amorphous InGaZnO_x (In/Ga/Zn molar ratio 2/3/1), Zn atom (bonded to 5 O at 1.96 to 2.47 Å), defect-free, quenched sample 8
functional: r²SCAN with semicore states
remark: such values missed their lab check; a learned potential made the glass
⁶⁷Zn C_Q: -7.2 MHz

amorphous InGaZnO_x (In/Ga/Zn molar ratio 2/1/3), Zn atom (bonded to 4 O; 2.46 Å from the defect) at an O vacancy holding two H (charge +2; as one H on metal and a hydroxyl; the missing O was bonded to 3 In and 1 Zn; nearest metals In at 2.1 Å, In at 2.1 Å, Zn at 2.5 Å, In at 2.6 Å and Zn at 3.2 Å)
functional: r2SCAN
remark: such values missed their lab check; a learned potential made the glass; the sign means little, as η is near 1
⁶⁷Zn C_Q: 18.7 MHz
EFG tensor asymmetry: 0.93

amorphous InGaZnO_x (In/Ga/Zn molar ratio 3/2/1), Zn atom (bonded to 5 O; to 4 O without the defect; 2.76 Å from the defect) at interstitial H (charge +1; as a hydroxyl; nearest metals Zn at 2.4 Å, In at 2.6 Å, Zn at 2.8 Å, Ga at 3.2 Å and Ga at 3.4 Å)
functional: r2SCAN
remark: such values missed their lab check; a learned potential made the glass; the sign means little, as η is near 1
⁶⁷Zn C_Q: 18.5 MHz
EFG tensor asymmetry: 0.98

amorphous In-Ga-Zn oxide (In:Ga:Zn = 1:3:6), Zn atom (bonded to 4 O; 3.59 Å from the defect) at an O vacancy holding one H (charge -1; as H on metal; the missing O was bonded to 1 Ga and 2 Zn; nearest metals Ga at 1.8 Å, Zn at 1.9 Å, Zn at 2.5 Å, Ga at 2.9 Å and Zn at 3.4 Å)
functional: HSE06 on r²SCAN geometries
remark: such values missed their lab check; a learned potential made the glass; it may ionize in a larger cell; metals trap two of the electrons, and in HSE06 such forms are almost never as stable as charge +1
⁶⁷Zn C_Q: -18.0 MHz

amorphous In-Ga-Zn oxide (In:Ga:Zn = 1:4:1), Zn atom (bonded to 3 O and 1 H; to 5 O without the defect; 1.67 Å from the defect) at an O vacancy holding one H (charge -1; as H on metal; the missing O was bonded to 1 In, 2 Ga and 1 Zn; nearest metals Ga at 1.7 Å, Zn at 2.1 Å, In at 2.3 Å, Ga at 2.6 Å and Ga at 3.4 Å)
functional: r2SCAN
remark: such values missed their lab check; a learned potential made the glass; metals trap two of the electrons, and in HSE06 such forms are almost never as stable as charge +1; includes a lasting rearrangement of the glass
⁶⁷Zn C_Q: 25.5 MHz
EFG tensor asymmetry: 0.86

amorphous InGaZnO_x (In/Ga/Zn molar ratio 1/1/2), Zn atom (bonded to 3 O; to 4 O without the defect; 1.92 Å from the defect) at an O vacancy (charge 0; the missing O was bonded to 1 In, 1 Ga and 2 Zn; nearest metals Zn at 1.8 Å, In at 1.9 Å, Zn at 1.9 Å, Ga at 2.5 Å and Zn at 3.4 Å)
functional: LAK on r²SCAN geometries
remark: such values missed their lab check; a learned potential made the glass
⁶⁷Zn C_Q: -18.6 MHz

amorphous indium-zinc oxide (1:5 In:Zn), Zn atom (bonded to 4 O; 2.35 Å from the defect) at interstitial H (charge +1; as a hydroxyl; nearest metals Zn at 2.3 Å, Zn at 2.4 Å, Zn at 2.5 Å, Zn at 2.6 Å and Zn at 3.1 Å)
functional: LAK on r²SCAN geometries
remark: such values missed their lab check; a learned potential made the glass
⁶⁷Zn C_Q: 20.4 MHz

amorphous Ga-Zn oxide (Ga:Zn = 1:2), Zn atom (bonded to 4 O at 1.86 to 2.28 Å), defect-free, quenched sample 3
functional: r²SCAN with semicore states
remark: such values missed their lab check; a learned potential made the glass
⁶⁷Zn C_Q: 37.6 MHz

amorphous gallium-zinc oxide (1:1 Ga:Zn), Zn atom (bonded to 4 O at 1.89 to 2.21 Å), defect-free, quenched sample 4
functional: LAK on r²SCAN geometries
remark: such values missed their lab check; a learned potential made the glass
⁶⁷Zn C_Q: -34.6 MHz

amorphous InGaZnO_x (In/Ga/Zn molar ratio 1/1/4), Zn atom (bonded to 4 O at 1.91 to 2.09 Å) (the higher in coupling of 2 such), defect-free, quenched sample 6
functional: LAK on r²SCAN geometries
remark: such values missed their lab check; a learned potential made the glass
⁶⁷Zn C_Q: 23.3 MHz

amorphous In-Zn oxide (In:Zn = 1:2), Zn atom (bonded to 3 O; 3.92 Å from the defect) at an O vacancy (charge 0; the missing O was bonded to 2 In and 2 Zn; nearest metals Zn at 1.5 Å, Zn at 1.6 Å, In at 2.3 Å, In at 2.6 Å and Zn at 2.9 Å)
functional: HSE06 on r²SCAN geometries
remark: such values missed their lab check; a learned potential made the glass
⁶⁷Zn C_Q: 52.2 MHz

amorphous InGaZnO_x (In/Ga/Zn molar ratio 5/1/6), Zn atom (bonded to 4 O; 3.48 Å from the defect) at interstitial H (charge -1; as H on metal; nearest metals In at 1.8 Å, Ga at 2.2 Å, Zn at 2.6 Å, Zn at 2.7 Å and Ga at 2.9 Å)
functional: r2SCAN
remark: such values missed their lab check; a learned potential made the glass; usually not the lowest form at this charge; the sign means little, as η is near 1
⁶⁷Zn C_Q: 26.8 MHz
EFG tensor asymmetry: 0.94

amorphous indium-zinc oxide (1:3 In:Zn), Zn atom (bonded to 4 O at 1.96 to 2.01 Å), defect-free, quenched sample 7
functional: LAK on r²SCAN geometries
remark: such values missed their lab check; a learned potential made the glass; the sign means little, as η is near 1
⁶⁷Zn C_Q: -17.5 MHz

amorphous gallium-zinc oxide (1:5 Ga:Zn), Zn atom (bonded to 4 O at 1.91 to 2.23 Å), defect-free, quenched sample 4
functional: r²SCAN with semicore states
remark: such values missed their lab check; a learned potential made the glass
⁶⁷Zn C_Q: 30.8 MHz

amorphous gallium-zinc oxide (5:1 Ga:Zn), Zn atom (bonded to 4 O; 3.07 Å from the defect) at interstitial H (charge -1; as H on metal; nearest metals Ga at 1.6 Å, Zn at 2.0 Å, Ga at 3.1 Å, Zn at 3.1 Å and Zn at 3.2 Å)
functional: HSE06 on r²SCAN geometries
remark: such values missed their lab check; a learned potential made the glass; usually not the lowest form at this charge; includes a lasting rearrangement of the glass
⁶⁷Zn C_Q: 24.5 MHz

amorphous indium-zinc oxide (1:1 In:Zn), Zn atom (bonded to 4 O; 3.61 Å from the defect) at interstitial H (charge -1; as H on metal; nearest metals Zn at 1.6 Å, Zn at 1.6 Å, In at 2.9 Å, In at 2.9 Å and In at 3.2 Å)
functional: LAK on r²SCAN geometries
remark: such values missed their lab check; a learned potential made the glass; usually not the lowest form at this charge; includes a lasting rearrangement of the glass; the sign means little, as η is near 1
⁶⁷Zn C_Q: -22.5 MHz

amorphous InGaZnO_x (In/Ga/Zn molar ratio 1/2/1), Zn atom (bonded to 4 O; 3.18 Å from the defect) at an O vacancy holding one H (charge -1; as H on metal; the missing O was bonded to 1 In, 1 Ga and 1 Zn; nearest metals In at 1.6 Å, Zn at 1.9 Å, Ga at 2.1 Å, Ga at 3.1 Å and Ga at 3.3 Å)
functional: LAK on r²SCAN geometries
remark: such values missed their lab check; a learned potential made the glass; it may ionize in a larger cell; metals trap two of the electrons, and in HSE06 such forms are almost never as stable as charge +1; includes a lasting rearrangement of the glass
⁶⁷Zn C_Q: 51.7 MHz

amorphous gallium-zinc oxide (2:1 Ga:Zn), Zn atom (bonded to 4 O at 1.89 to 2.12 Å), defect-free, quenched sample 6
functional: r²SCAN with semicore states
remark: such values missed their lab check; a learned potential made the glass; the sign means little, as η is near 1
⁶⁷Zn C_Q: 17.7 MHz

amorphous indium-zinc oxide (5:1 In:Zn), Zn atom (bonded to 4 O; 2.90 Å from the defect) at interstitial H (charge -1; as a hydroxyl; nearest metals In at 2.6 Å, In at 2.6 Å, In at 2.7 Å, Zn at 2.9 Å and In at 2.9 Å)
functional: r2SCAN
remark: such values missed their lab check; a learned potential made the glass; it may ionize in a larger cell; metals trap two of the electrons, and in HSE06 such forms are almost never as stable as charge +1; includes a lasting rearrangement of the glass
⁶⁷Zn C_Q: 19.6 MHz
EFG tensor asymmetry: 0.82

amorphous InGaZnO_x (In/Ga/Zn molar ratio 10/1/1), Zn atom (bonded to 5 O; 2.71 Å from the defect) at interstitial H (charge +1; as a hydroxyl; nearest metals In at 2.6 Å, In at 2.6 Å, Zn at 2.7 Å, In at 2.8 Å and In at 3.3 Å)
functional: LAK on r²SCAN geometries
remark: such values missed their lab check; a learned potential made the glass
⁶⁷Zn C_Q: -19.8 MHz

low-density a-InGaZnO4 model with ρ = 5.24 g·cm⁻³, Zn atom (bonded to 4 O; 2.49 Å from the defect) at interstitial H (charge -1; as a hydroxyl; nearest metals Zn at 2.5 Å, Zn at 2.6 Å, In at 2.8 Å, Ga at 2.9 Å and Zn at 3.1 Å)
functional: HSE06 on r²SCAN geometries
remark: such values missed their lab check; a learned potential made the glass; the structure isn't a minimum in HSE06; metals trap two of the electrons, and in HSE06 such forms are almost never as stable as charge +1
⁶⁷Zn C_Q: -24.1 MHz

amorphous InGaZnO_x (In/Ga/Zn molar ratio 1/3/2), Zn atom (bonded to 4 O; 2.53 Å from the defect) at an O vacancy with one H 2.6 Å away (charge -1; as H on metal; the missing O was bonded to 1 Ga and 3 Zn; the metals nearest to the vacant site are Ga at 1.5 Å, Zn at 1.7 Å, Zn at 1.8 Å, Zn at 3.0 Å and Ga at 3.3 Å)
functional: LAK on r²SCAN geometries
remark: such values missed their lab check; a learned potential made the glass; metals trap two of the electrons, and in HSE06 such forms are almost never as stable as charge +1; the sign means little, as η is near 1
⁶⁷Zn C_Q: 21.9 MHz